DFT results

Crystal  Symmetry  System  Functional  Result
ScHfOsAl  F-43m  -  DFT-r2SCAN  magnetization M 0.00 μ_B/atom
2H-plumbous iodide  -  carriers: electrons  a model fitted to full electron-phonon transport (PBEsol, on bands fitted to HSE06's, with spin-orbit coupling)  highest direction-averaged electron power factor (PF), modelled by a fit to full matrix elements 3.6 μW/(cm K²)